Computed values

Mg3BN3 (space group P4/mmm), +1.2% uniaxial strain along [110] by r²SCAN (remark: without LO-TO splitting) => highest-frequency Γ mode without LO–TO splitting 1775 cm-1
ordered Mg$_{1.5}$Zn$_{0.5}$Si (space group #224) by GGA-PBEsol => atomic volume 20 Å³/atom
ZrTi3N2S2 (space group P3m1) by r²SCAN => resistivity ρ at 300 K 25 micro-ohm cm
Hg$_{3}$S$_{2}$Se (space group #186) by GGA-PBEsol => formation energy per atom -0.2 eV per atom